Computed values

WTeSe, sheet
functional: LDA
energy of mixing from WTe2 and WSe2 as such sheets: -14.37 meV/atom